DFT results

the reaction Co(CO)4(g) + 2 SiH3N(CH3)2(g) → CoSi2(s) + 2 CH3NCH2(g) + 4 CO(g) + 4 H2(g) by ωB97M(2) with measured sublimation enthalpies and rev-vdW-DF2's formation energy of the solid (remark: the same calculation in ωB97M-V missed its lab check) -> reaction enthalpy at 298 K 4.01 eV
the reaction MoOF4(g) + 7/4 chd(g) → Mo(s) + 5/3 C6H6(g) + 1/2 CO2(g) + 4 HF(g), chd: 1,3-cyclohexadiene by ωB97M(2) with measured sublimation enthalpies (remark: the same calculation in ωB97M-V missed its lab check) -> reaction enthalpy at 298 K 0.11 eV
reaction of gaseous Ti(C6H6)2 with 2 SiH2I2(g) to give solid TiSi2, 2 C6H6(g) and 4 HI(g) by CCSD(T) with measured sublimation enthalpies and rev-vdW-DF2's formation energy of the solid -> reaction enthalpy at 298 K 0.52 eV
reaction Ru(acac)2(CO)2(g) + 3 O2(g) → Ru(s) + 12 CO(g) + 7 H2(g), acac: acetylacetonate by ωB97M(2) with measured sublimation enthalpies (remark: the same calculation in ωB97M-V missed its lab check) -> reaction enthalpy at 298 K -1.67 eV
the reaction RhCl(PF3)2(g) + 1/3 Al(CH3)3(g) → Rh(s) + 1/3 AlCl3(g) + 2 PF3(g) + 1/2 C2H6(g) by ωB97M(2) with measured sublimation enthalpies (remark: the same calculation in ωB97M-V missed its lab check) -> reaction enthalpy at 298 K -1.49 eV
reaction Ir(acac)(CO)2(g) + 19/2 O3(g) → Ir(s) + 3 CO2(g) + 4 CO(g) + 19/2 O2(g) + 7/2 H2O(g), acac: acetylacetonate by CCSD(T) with measured sublimation enthalpies -> reaction enthalpy at 298 K -32.88 eV
the reaction 4 Ti(CH3)Cl3(g) + 5/2 [AlH(CH3)2]2(g) → TiAl2(s) + 3 TiCl4(g) + 3 Al(CH3)3(g) + 5 CH4(g) by ωB97M(2) with measured sublimation enthalpies and rev-vdW-DF2's formation energy of the solid (remark: the same calculation in ωB97M-V missed its lab check) -> reaction enthalpy at 298 K -3.01 eV
reaction 3 IrCp(CO)2(g) + 5 SiH4(g) → Ir3Si5(s) + 3 CpH(g) + 6 CO(g) + 17/2 H2(g) by ωB97M-V with measured sublimation enthalpies and rev-vdW-DF2's formation energy of the solid (remark: this method missed its lab check) -> reaction enthalpy at 298 K -3.44 eV
reaction of gaseous WCl6 with 5 SiH4(g) to give solid WSi2, 3 SiCl2(g) and 10 H2(g) by ωB97M(2) with measured sublimation enthalpies and rev-vdW-DF2's formation energy of the solid (remark: the same calculation in ωB97M-V missed its lab check) -> reaction enthalpy at 298 K -1.17 eV
reaction 1/2 [Al(N(CH3)2)3]2(g) + IrCp(CO)2(g) → IrAl(s) + CpH(g) + 3 CH3NCH2(g) + 2 CO(g) + H2(g) by ωB97M(2) with measured sublimation enthalpies and rev-vdW-DF2's formation energy of the solid (remark: the same calculation in ωB97M-V missed its lab check) -> reaction enthalpy at 298 K 4.96 eV
reaction 3 Ir(CH2CHCH2)(CO)3(g) + SiHCl3(g) + 5/2 H2(g) → Ir3Si(s) + 3 CH3CHCH2(g) + 9 CO(g) + 3 HCl(g) by ωB97M(2) with measured sublimation enthalpies and rev-vdW-DF2's formation energy of the solid (remark: the same calculation in ωB97M-V missed its lab check) -> reaction enthalpy at 298 K 4.95 eV
overall reaction IrF6(g) + (5/2) SiH3Cl(g) = IrSi(s) + (3/2) SiF4(g) + (5/2) H2(g) + (5/2) HCl(g) by ωB97M(2) with measured sublimation enthalpies and rev-vdW-DF2's formation energy of the solid (remark: the same calculation in ωB97M-V missed its lab check) -> reaction enthalpy at 298 K -14.71 eV
reaction Ta((CH3)3CN)(N(CH3)2)3(g) + Si2H6(g) → TaSi2(s) + CH3C(CH2)CH3(g) + 2 CH3NCH2(g) + 2 HCN(g) + 13/2 H2(g) by CCSD(T) with measured sublimation enthalpies and rev-vdW-DF2's formation energy of the solid -> reaction enthalpy at 298 K 4.80 eV
reaction Ni(iPr-dad)2(g) + AlI3(g) → NiAl(s) + 6 C2H2(g) + 4 HCN(g) + 13/2 H2(g) + 3 HI(g), iPr-dad: 1,4-diisopropyl-1,4-diazabutadiene by ωB97M-V with measured sublimation enthalpies and rev-vdW-DF2's formation energy of the solid (remark: this method missed its lab check) -> reaction enthalpy at 298 K 21.87 eV
reaction 2 Ni(CH2CHCH2)2(g) + 6 Al(CH3)2Cl(g) → Ni2Al3(s) + 3 Al(CH3)Cl2(g) + 21/2 C2H2(g) + 13 H2(g) by ωB97M-V with measured sublimation enthalpies and rev-vdW-DF2's formation energy of the solid (remark: this method missed its lab check) -> reaction enthalpy at 298 K 20.49 eV
the reaction MoCl4(g) + 4 SiH4(g) → MoSi2(s) + 2 SiCl2(g) + 8 H2(g) by CCSD(T) with measured sublimation enthalpies and rev-vdW-DF2's formation energy of the solid -> reaction enthalpy at 298 K -2.68 eV